[rev-vdW-DF2] boron nitride (BN) [#42], +1.5% biaxial strain in the (010) plane: largest B–ligand distance in the first coordination shell = 1.472 Å, out-of-plane strain ε⊥ for the (010) orientation = 0.108 %